[optB88-vdW] Ti5Ru6Al (Immm), neutral Ti on the Ru site (next to 2 Al and 6 Ti), 24-atom cell: density of states within about 0.4 eV of the Fermi level = 0.553 states/eV per atom
[DFT-PBEsol] RbTi5Se8 (C2/m), neutral vacant Se site (site 1 of 4), 28-atom cell (remark: doubtful: it relaxed to a cell whose proportions differ from the given one's by over 8%): density of states within about 0.4 eV of the Fermi level = 0.773 states/eV per atom
[DFT (r2SCAN)] TaNbIn (I4mm), Sn substituting for In, 1 in 9: density of states within about 0.4 eV of the Fermi level = 0.693 states/eV per atom
[HISS] Cu6Zn (R-3), Hg replacing Zn, 1 in 4: density of states within about 0.4 eV of the Fermi level = 0.218 states/eV per atom
[DFT (r2SCAN)] Mg2YAu2 (I4/mmm), Ag replacing Au, 1 in 10: density of states within about 0.4 eV of the Fermi level = 0.507 states/eV per atom
[hybrid DFT (HSE06)] NbCoAl5 (P4/mmm): density of states within about 0.4 eV of the Fermi level = 0.368 states/eV per atom
[BEEF-vdW] TiNiSi4 (C2/m): density of states within about 0.4 eV of the Fermi level = 0.354 states/eV per atom
[TM] Hf3Zr2C2N3 (C2/m), Sn replacing Zr, 1 in 6: density of states within about 0.4 eV of the Fermi level = 0.242 states/eV per atom